Computed values

| Crystal | Space group | Theory | Shortest Pd–Pd distance [Å] | Closest Ti–Pd contact distance [Å] | Closest Pd–Tl contact distance [Å] |
|---|---|---|---|---|---|
| TiPd6Tl | No. 123 | r²SCAN | 2.72 | 2.72 | 2.81 |